{"compound": "3C-SiC (F-43m) with P on 1.56% of the C sites (7.6×10²⁰ cm⁻³)", "system": "periodic array of neutral dopants, at the undoped r2SCAN lattice, no spin-orbit coupling", "method": "r²SCAN", "remark": "the same calculation in HSE06 missed its lab check", "calculated change in Eg on adding as many electrons to the undoped host in jellium [eV]": -0.006, "optical effective mass of the undoped host with the same number of electrons added in a jellium background [m0]": 0.343, "unscreened plasma energy ħω_p of the undoped host at the same electron density in jellium [eV]": 1.74}
{"compound": "Si-doped GaAs (F-43m, 6.25% of Ga sites substituted, 1.4×10²¹ cm⁻³)", "system": "periodic array of neutral dopants, at the undoped r2SCAN lattice, no spin-orbit coupling", "method": "r²SCAN", "remark": "the same calculation in HSE06 missed its lab check", "calculated change in Eg on adding as many electrons to the undoped host in jellium [eV]": -0.008}
{"compound": "heavily tellurium-doped germanium (Fd-3m, 3.12% of sites substituted, 1.4×10²¹ cm⁻³)", "system": "periodic array of neutral dopants, at the undoped r2SCAN lattice, no spin-orbit coupling, conduction band edge taken at L", "method": "r²SCAN", "remark": "the same calculation in HSE06 missed its lab check; the band edge that is followed isn't the host's outermost in this method", "calculated change in Eg on adding as many electrons to the undoped host in jellium [eV]": -0.023}
{"compound": "Ge-doped GaAs (F-43m, 3.4×10²⁰ cm⁻³, 1.56% of Ga sites substituted)", "system": "periodic array of neutral dopants, at the undoped r2SCAN lattice, no spin-orbit coupling", "method": "LAK on r2SCAN geometries", "remark": "the same calculation in HSE06 missed its lab check", "calculated change in Eg on adding as many electrons to the undoped host in jellium [eV]": -0.004}
{"compound": "heavily gallium-doped silicon (Fd-3m, 3.12% of sites substituted, 1.5×10²¹ cm⁻³)", "system": "periodic array of neutral dopants, at the undoped r2SCAN lattice, no spin-orbit coupling", "method": "r²SCAN", "remark": "the same calculation in HSE06 missed its lab check", "calculated bandgap shift of the undoped host with the same number of holes and a uniform compensating background [eV]": 0.032, "conductivity effective mass of the undoped host with an equal hole concentration in jellium [m0]": 0.396, "unscreened plasma energy of the pristine host with as many holes and a uniform compensating background charge [eV]": 2.32}
{"compound": "Zn-doped InAs (F-43m, 6.25% of In sites substituted, 1.1×10²¹ cm⁻³)", "system": "periodic array of neutral dopants, at the undoped r2SCAN+rVV10 lattice, no spin-orbit coupling", "method": "r²SCAN", "remark": "the same calculation in HSE06 missed its lab check", "calculated bandgap shift of the undoped host with the same number of holes and a uniform compensating background [eV]": 0.021, "absorption-edge upshift ΔE (undoped host + jellium, same hole concentration p) [eV]": 0.573, "conductivity effective mass of the undoped host with an equal hole concentration in jellium [m0]": 0.504, "unscreened plasma energy of the pristine host with as many holes and a uniform compensating background charge [eV]": 1.74}
{"compound": "Si₃Ge (P-4m2) containing 1.5×10²¹ Bi atoms/cm³ in place of 12.5% of the Ge atoms", "system": "ordered alloy, periodic array of neutral dopants, at the undoped r2SCAN lattice, no spin-orbit coupling", "method": "LAK on r2SCAN geometries", "remark": "the same calculation in HSE06 missed its lab check", "calculated change in Eg on adding as many electrons to the undoped host in jellium [eV]": 0.001}
{"compound": "Sb-substituted ZnO (P63mc, Zn-site dopant fraction 2.78%, dopant concentration 1.2×10²¹ cm⁻³)", "system": "periodic array of neutral dopants, at the undoped r2SCAN lattice, site symmetry 3m, no spin-orbit coupling", "method": "LAK on r2SCAN geometries", "remark": "the same calculation in HSE06 missed its lab check; another form is close in energy, and other methods may prefer it", "calculated change in Eg on adding as many electrons to the undoped host in jellium [eV]": -0.009, "absorption-edge blueshift for the pristine host with as many added electrons and a uniform compensating background [eV]": 1.313, "optical effective mass of the undoped host with the same number of electrons added in a jellium background [m0]": 0.469, "unscreened plasma energy ħω_p of the undoped host at the same electron density in jellium [eV]": 1.86}
{"compound": "Sn-doped GaAs (F-43m, 6.25% of Ga sites substituted, 1.4×10²¹ cm⁻³)", "system": "periodic array of neutral dopants, at the undoped r2SCAN lattice, no spin-orbit coupling", "method": "r²SCAN", "remark": "the same calculation in HSE06 missed its lab check", "calculated change in Eg on adding as many electrons to the undoped host in jellium [eV]": -0.008}
{"compound": "ZnO (P63mc) with Hf on 6.25% of the Zn sites (2.6×10²¹ cm⁻³)", "system": "periodic array of neutral dopants, at the undoped r2SCAN lattice, no spin-orbit coupling", "method": "HSE06 on r2SCAN geometries", "remark": "this method missed its lab check", "calculated change in Eg on adding as many electrons to the undoped host in jellium [eV]": -0.489, "absorption-edge blueshift for the pristine host with as many added electrons and a uniform compensating background [eV]": 2.499, "optical effective mass of the undoped host with the same number of electrons added in a jellium background [m0]": 0.632, "unscreened plasma energy ħω_p of the undoped host at the same electron density in jellium [eV]": 3.40}
{"compound": "Sb-doped Si (Fd-3m, 9.2×10²⁰ cm⁻³, 1.85 at.% substitutional Sb)", "system": "periodic array of neutral dopants, at the undoped r2SCAN lattice, no spin-orbit coupling", "method": "TASK on r2SCAN geometries", "remark": "the same calculation in HSE06 missed its lab check", "calculated change in Eg on adding as many electrons to the undoped host in jellium [eV]": -0.021, "optical effective mass of the undoped host with the same number of electrons added in a jellium background [m0]": 0.352, "unscreened plasma energy ħω_p of the undoped host at the same electron density in jellium [eV]": 1.90}
{"compound": "Hf-doped InGaZnO₄ (R3m, 6.25% of Ga sites, 7.7×10²⁰ cm⁻³)", "system": "crystal with Ga and Zn in separate layers, periodic array of neutral dopants, at the undoped r2SCAN lattice, no spin-orbit coupling", "method": "r²SCAN", "remark": "the same calculation in HSE06 missed its lab check", "calculated change in Eg on adding as many electrons to the undoped host in jellium [eV]": -0.001, "absorption-edge blueshift for the pristine host with as many added electrons and a uniform compensating background [eV]": 1.007, "optical effective mass of the undoped host with the same number of electrons added in a jellium background [m0]": 0.390, "unscreened plasma energy ħω_p of the undoped host at the same electron density in jellium [eV]": 1.65}